First-principles data

Within rev-vdW-DF2//r²SCAN+rVV10, the etch step (*N)2SiF2 + H2S(g) → (*N)SiF2(SH) + *NH (H2S breaking the Si-N back bond; once the site has reacted with 1 HF; the site also has a dative bond to *NH2) on β-Si3N4(0001) (NH2: 6.0 nm⁻², NH: 6.0 nm⁻²) (cell area 1.50 nm²) (remark: not checked against measurements; other bonds change too) is found to have a reaction energy E_rxn of product formation at the best site located, referenced to infinitely separated reactants of -0.56 eV. Within r²SCAN+rVV10//rev-vdW-DF2, the reaction Ir(C2H4)2(acac)(g) + 1/2 chd(g) → Ir(s) + Hacac(g) + 1/2 C6H6(g) + 2 C2H4(g) (Hacac: acetylacetone (enol), acac: acetylacetonate, chd: 1,3-cyclohexadiene) (remark: this method missed its lab check, putting depositions too far uphill) is found to have a reaction energy (electronic) of -0.44 eV, a ΔG_rxn (200 °C, each gas at 1 bar) of -2.10 eV, a ΔG_rxn (300 °C, each gas at 1 bar) of -2.42 eV and a ΔG_rxn (400 °C, each gas at 1 bar) of -2.73 eV. Within transition-state theory on HSE06-D3(BJ)//r²SCAN+rVV10, the reaction O-H* + Mo(NtBu)2(NMe2)2 → O-Mo(NtBu)2(NMe2)* + HNMe2 (Mo(NtBu)2(NMe2)2 = bis(tert-butylimido)bis(dimethylamido)molybdenum) at a full inhibitor layer of aniline (bound by aniline + OH* → C6H6N* + H2O; 4.5 per nm²) on amorphous Al2O3 surface with an OH density of 7.2 nm⁻² (supercell area 1.11 nm², p_gas = 10 Pa) (remark: not checked against measurements; a surface atom is drawn up, over an unknown barrier; crowded by its periodic images; from a constrained structure, not a true saddle; one patch of a glass that a learned potential made; the slab has a lower form; with estimated vibrations) is found to have a log10(k/s⁻¹) from the adsorbed state at 250 °C of -90.9. H bound to the C vacancy in AlCTa2 in P63/mmc (H coordinated by 6 Ta, vacancy formation energy included, H referenced to H2 gas and removed C to elemental C) was studied in r²SCAN+rVV10 on rescaled r²SCAN geometries (remark: not checked against measurements), where its solution energy without ZPE correction equals 1.60 eV and its ZPE-corrected solution energy (ZPE from r2SCAN) equals 1.60 eV.